{"compound": "monoclinic RhTe3", "space_group": "No. 12", "method": "r2SCAN+D4", "ρλ along the worst axis [10⁻¹⁶ Ω m²]": 99.6, "ratio of the highest to the intermediate plasma energy ħω_p": 1.1}
{"compound": "hexagonal TaS2", "space_group": "No. 194", "method": "a sum over the Fermi surface (r2SCAN on LDA's structure, without spin-orbit coupling)", "ρλ along the worst axis [10⁻¹⁶ Ω m²]": 58.7, "transport spin polarization (negative if minority spins dominate) [%]": 0.0}
{"compound": "Na3NiGe3", "space_group": "Cmcm", "method": "a sum over the Fermi surface (r2SCAN on LDA's structure, without spin-orbit coupling)", "ρλ along the worst axis [10⁻¹⁶ Ω m²]": 379.6, "transport spin polarization (negative if minority spins dominate) [%]": 0.0}
{"compound": "tetragonal Nb2Te", "space_group": "No. 123", "method": "r2SCAN+D4", "ρλ along the worst axis [10⁻¹⁶ Ω m²]": 189.9, "average in-plane plasma frequency [eV]": 4.29}
{"compound": "hexagonal Li3Rh", "space_group": "No. 191", "method": "r2SCAN+D4", "ρλ along the worst axis [10⁻¹⁶ Ω m²]": 21.6, "ratio of the highest to the intermediate plasma energy ħω_p": 1.8}